Computed values

HSE gives the point defect Pd_{Ge} (site 2 of 2) in 4H-germanium (space group P6₃/mmc) (1/32 substitution) a calculated gap between filled and empty levels of 0.000 eV. HSE gives the point defect O_{S} in LiSbS (space group P2₁/m) (1/8 substitution) a calculated gap between filled and empty levels of 0.000 eV. SOGGA11-X gives the point defect v_{O}⁰ in Cs₂OsO₂F₄ (space group C2/m) (36-atom supercell) a calculated gap between filled and empty levels of 3.750 eV, a net spin moment of the cell of 2 μB and a largest spin moment on one atom of 1.358 μB. HSE predicts that the point defect Rh_{Ge} in kesterite-type CZGS (1/4 substitution) has a calculated gap between filled and empty levels of 0.000 eV, a net spin moment of the cell of 1 μB and a largest spin moment on one atom of 0.729 μB. HSE predicts that the point defect v_{Be}⁰ in potassium beryllium arsenide (K₄BeAs₂) (space group R3̄m) (49-atom supercell) has a calculated gap between filled and empty levels of 0.953 eV. GGA-PBEsol predicts that the point defect Ge_{P} (next to 2 Ga and 2 In) in In₃Ga₂P₂As₃ (space group Cm) (1/6 substitution) has a calculated gap between filled and empty levels of 0.000 eV. HSE predicts that the point defect Bi_{Te} (site 2 of 2) in Cd₄STe₃ (space group Amm2) (1/12 substitution) (remark: doubtful: a missing or small moment may come from starting with too little spin, or none) has a calculated gap between filled and empty levels of 0.000 eV. PBE0 gives Nb substituting for V (4-fold site) in Sc2VO5 (space group I-4) (1 in 5) a calculated gap between filled and empty levels of 1.167 eV, a net spin moment of the cell of 5 μB and a largest spin moment on one atom of 1.026 μB.